{"compound": "β-Si3N4(0001) with 6.0 NH2 and 6.0 NH per nm²", "system": "band of the symmetric Si-N stretch of N bonded to Hf and two Si (one mode per cell) at the reacting site after the step N-HfCl(NH2)2* + NH3 → N-Hf(NH2)3* + HCl (earlier: HfCl4 binds at N-H and loses Cl as HCl, then NH3 replaces the grafted group's Cl with NH2, releasing HCl (twice)), 1.5 nm² cell", "method": "r2SCAN+rVV10", "remark": "not checked against measurements; the product may have lower forms; less sure, as it couples to atoms that were held", "infrared band strength per cell for out-of-plane polarisation [km/mol]": 95}